TM predicts that Ba2Ir4In3Ga (P-4m2) has an atomic volume of 22.4 Å³/atom.
DFT (r2SCAN) gives orthorhombic Al4Co2CuNi (Amm2, No. 38) a Debye temperature derived from elastic moduli of 557.9 K.